Task: estimate the HSE06 on r²SCAN+rVV10 geometries result for polar orthorhombic (Pca21) ZrO2 with Nb on 3.12% of the cation sites and N on 1.56% of the anion sites (stress-free, one quasi-random Zr31NbO63N cell, uniform polarization reversal through the tetragonal structure).
Answer: calculated E_gap (at the transition state) 4.75 eV